Calculated properties

Q: What does r²SCAN+rVV10 give for MoF6 adsorbed on a full inhibitor layer of ethanol (bound by EtOH → C2H5O* + ½ H2; 6.7 per nm²), less one molecule per cell, on bare W(110) (1.48 nm² cell) (remark: the adsorbed precursor is ionized, so this holds only at about one per cell; the reference layer relaxed to a lower form)?
A: The minimum F(molecule)–H(inhibitor) distance is 2.19 angstrom, the precursor Mo height above the top non-hydrogen atom of the undisturbed layer is 1.7 angstrom and the net molecular charge in the adsorbed state (Bader partitioning) is -0.96 e.

Q: What does transition-state theory on ωB97M-V//r²SCAN+rVV10 give for B2H6 adsorbed on a-HfO2 (6.7 OH/nm²) (at a gas pressure of 10 Pa, in a 1.19 nm² simulation cell) (remark: not checked against measurements; one patch of a glass that a learned potential made)?
A: The log10 of the equilibrium site occupancy (fraction of sites) by the intact molecule at 250 °C, neglecting reactions is -5.6.

Q: What does transition-state theory on ωB97M-V//r²SCAN+rVV10 give for the reaction N-H* + RuCp2 → N-Ru(C5H5)* + CpH (RuCp2 = bis(cyclopentadienyl)ruthenium) on (101) face of α-cristobalite (SiO2) bearing 4.9 NH2 groups per square nanometer (at a gas pressure of 10 Pa, in a 1.63 nm² simulation cell) (remark: not checked against measurements; the slab has a lower form; the surface is metastable, as it has a lower form)?
A: The Ea,des of the gaseous product at 250 °C (Arrhenius) is 0.90 eV and the log10 k in s⁻¹ for the product desorption step at 250 °C is 9.7.

Q: What does transition-state theory on rev-vdW-DF2//r²SCAN+rVV10 give for the reaction HfCp(NMe2)3 → C11H22HfN3* + H* (by C-H scission; HfCp(NMe2)3 = (cyclopentadienyl)tris(dimethylamido)hafnium) at a full inhibitor layer of butanoic acid (bound by nPrCOOH → C4H7O2* + ½ H2; 6.1 per nm²), less one molecule per cell, on bare Cu(111) surface (at a gas pressure of 10 Pa, in a 1.48 nm² simulation cell) (remark: not checked against measurements; a higher saddle may lie on the way; a product has no bond to the surface, and might desorb; an unconfirmed saddle; assumes that the H is carried off; the inhibitors move aside, over an unknown barrier; with estimated vibrations)?
A: The log10(r_net / s⁻¹) per site at 150 °C, competing reactions neglected is -32.5, the log10(r_net / s⁻¹) per site at 250 °C, competing reactions neglected is -26.8 and the log10(r_net / s⁻¹) per site at 350 °C, competing reactions neglected is -22.9.

Task: estimate the transition-state theory on r²SCAN+rVV10 result for (dimethylamino)dimethyl(3,3,3-trifluoropropyl)silane adsorbed on bare TiN(100) (1.16 nm² cell, gas at 10 Pa) (remark: not checked against measurements).
Answer: log10 of the equilibrium site occupancy (fraction of sites) by the intact molecule at 250 °C, neglecting reactions -3.4

Q: What does optB88-vdW//r²SCAN+rVV10 give for the reaction Mn(EtCp)2 → C14H17Mn* + H* (by C-H scission; Mn(EtCp)2 = bis(ethylcyclopentadienyl)manganese) on bare Ru(0001) surface (in-plane cell area 1.01 nm²) (remark: r2SCAN+rVV10 missed its lab check on barriers; crowded by its periodic images; the gas's spin state is unsure)?
A: The transition-state level, with the zero of energy at the separated reactants is -3.77 eV.

Q: What does r²SCAN+rVV10 give for the reaction N-H* + Hf(MeCp)2Me(OMe) → N-Hf(MeCp)2Me* + MeOH (Hf(MeCp)2Me(OMe) = methoxo(methyl)bis(methylcyclopentadienyl)hafnium) on a-Si3N4 (F: 4.3 nm⁻², NH: 4.3 nm⁻²) (in-plane cell area 1.16 nm²) (remark: one patch of a glass that a learned potential made; the slab has a lower form)?
A: The Bader atomic charge of the N atom taking part in the reaction, at the transition state is -2.16 e, the Bader atomic charge of the H atom taking part in the reaction, at the transition state is 0.57 e, the Bader atomic charge of the Hf atom taking part in the reaction, at the transition state is 2.27 e and the Bader atomic charge of the O atom taking part in the reaction, at the transition state is -1.25 e.

Q: What does RPBE//r²SCAN+rVV10 give for the reaction HfCp(NMe2)3 → Hf(NMe2)3* + C5H5* (HfCp(NMe2)3 = (cyclopentadienyl)tris(dimethylamido)hafnium) on Mo(110) with a (2×1) overlayer of 0.5 ML O in threefold hollow sites (in-plane cell area 1.12 nm²) (remark: not checked against measurements)?
A: The annealed-surface reaction energy, separated reactants to adsorbed products is 1.35 eV.